Calculated properties

At the PBEsol on HSE06 geometries level, the N–N complex (N_O–N_O) in monoclinic Ga2O3 (charge -1, spin 1/2, on the O site with 3 Ga at a mean 1.87 Å and the O site with 3 Ga at a mean 1.87 Å, about C2h symmetry, nucleus: O with 4 Ga at 1.88 to 2.15 Å, 2.88 Å from the atom with the most spin, mean of 4 alike) (remark: this charge is never the stable one; the sign means little, as η is near 1) shows a ¹⁷O nuclear quadrupole coupling e²Qq/h of -2.09 MHz. At the DD-RSH-CAM level, B on N's site in Si2ON2 (Cmc21) shows a nearest-neighbour B–Si distance, charge state -1 of 1.85 angstrom, an off-centre displacement of the B atom at charge -1 of 0.36 angstrom, a nearest-neighbour B–Si distance, charge state -2 of 1.82 angstrom and an off-centre displacement of the B atom at charge -2 of 0.55 angstrom. At the LAK on r2SCAN geometries level, an In atom (neighbours O at 2.06, 2.08, 2.15 and 2.15 Å; nearest metal Ga at 2.97 Å; 2.15 Å from the defect) at an O vacancy (charge +1; the missing O was bonded to 1 In, 2 Ga and 1 Zn; nearest metals Ga at 1.8 Å, Ga at 1.9 Å, In at 2.2 Å, Zn at 2.2 Å and In at 3.7 Å) in amorphous multicomponent oxide with In, Ga and Zn cations in a mole ratio of 2:1:1 (remark: not checked against measurements; a learned potential made the glass; the isotropic part lacks core polarization; this form is never the stable one in HSE06) shows a ¹¹⁵In isotropic hyperfine coupling constant of 610 MHz, a ¹¹⁵In HFCC (smallest-magnitude principal component) of 583 MHz, a ¹¹⁵In hyperfine coupling tensor principal component (intermediate in magnitude) of 584 MHz and a principal value of A(¹¹⁵In) with the largest magnitude of 664 MHz. According to transition-state theory on HSE06-D3(BJ)//r2SCAN+rVV10, tricarbonyl(trimethylenemethane)ruthenium adsorbed on a full inhibitor layer of (dimethylamino)trimethylsilane (bound by SiMe3(NMe2) + H* → SiC3H9* + C2H7N; 2.5 per nm²) on a-HfO2 (6.7 OH/nm²) (1.19 nm² cell) (remark: not checked against measurements; one patch of a glass that a learned potential made; with estimated vibrations) has an Arrhenius parameter Ea of molecular desorption at 250 °C of 0.66 eV, a log10 of the molecular desorption rate constant in s⁻¹ at 150 °C of 9.7, a log10 of the molecular desorption rate constant in s⁻¹ at 250 °C of 11.2 and a log10 of the molecular desorption rate constant in s⁻¹ at 350 °C of 12.2. According to CCSD(T)-corrected RPA+rSE//r2SCAN+rVV10, InMe3 adsorbed on Si(100)-(2×1), with one OH and one H on each dimer, and every OH on the same side of the row (coverage 0.85 per nm², intact) (remark: not checked against measurements) has an adsorption energy (negative if bound) of -0.86 eV. According to r2SCAN+rVV10//rev-vdW-DF2, the reaction Rh(C2H4)2(acac)* + O* → Rh(CH3C(O)CHC(CH2)O)(C2H4)2* + OH* on Rh(111) (acac: acetylacetonate) (remark: this method puts whole depositions too far uphill; the slab's lower magnetic state isn't used) has a reaction energy with each species adsorbed separately of -0.13 eV. At the HSE06 + one-dimensional multiphonon theory level, Re substituting for Ga in InGaZnO4 (P2/m) (with its cations ordered, net spin 2 μB at charge +2 and 3 μB at charge +1) (remark: from an extrapolated curve; such values missed their lab check badly, and real capture can be far faster) shows a hole capture cross section by direct multiphonon emission at 300 K for the defect in charge state +1 of 7.6e-24 cm², a hole capture cross section by direct multiphonon emission at 450 K for the defect in charge state +1 of 2.3e-22 cm², a direct multiphonon rate coefficient for hole capture at T = 300 K into the defect with initial charge q = +1 of 6.2e-17 cm³/s and an Ea(σp) near 300 K, q = +1 before capture of 0.22 eV. At the harmonic transition-state theory on RPBE//rev-vdW-DF2 level, the surface step CH3C(C)CH* + O* → CH2C(C)CH* + OH* on the (10-15) face of ruthenium shows a log10 of the forward rate constant in site⁻¹ s⁻¹ at 200 °C and unit coverages of -3.4, a log10 of the forward rate constant in site⁻¹ s⁻¹ at 300 °C and unit coverages of -0.7, a log10 of the forward rate constant in site⁻¹ s⁻¹ at 400 °C and unit coverages of 1.2 and a base-10 logarithm of the per-site reverse rate constant in s⁻¹ at 300 °C and unit coverages of 5.8. According to transition-state theory on r2SCAN+rVV10, AsH3 adsorbed on SiO2 (amorphous, dried, strained exposed Si, 1.4 free OH/nm²) (1.45 nm² cell, gas at 10 Pa) (remark: not checked against measurements; one patch of a glass that a learned potential made; the slab has a lower form) has a log₁₀ of the equilibrium fractional surface coverage of the undissociated molecule at 250 °C, reactions excluded of -8.0. At the r2SCAN-D4//ωB97X-D3(BJ) level, the gas-phase ion-pair formation e⁻ + Pd(allyl)F → Pd(allyl)⁺ + F⁻ + e⁻ (remark: not checked against measurements) shows a minimum energy thermochemically required for the reaction at 0 K of 7.75 eV. According to PBE0-D3(BJ)//ωB97X-D3(BJ), gaseous TiI2 (name: titanium diiodide) (remark: not checked against measurements; a ground state's spin is unsure) has an AEA of 1.71 eV. At the r2SCAN+rVV10 level, Ti_ads on free-standing monolayer penta-PdSe2 shows a lowest-energy charge state for a mid-gap Fermi level of 0.00 e.